TASK gives extra Cl atom at an interstitial site near the SiO₂/Si₃N₄ interface (2.5 Å into the amorphous SiO2 from interface 2, bonded to 1 N at charge +1, bonded to 1 Si at charge -1) (remark: one site in one model; shallow levels aren't counted) a stable defect charge at E_F − E_V = 0, with E_V that of a-Si₃N₄ of 0.00 e and a stable charge state at the CBM of amorphous Si₃N₄ of -1 e.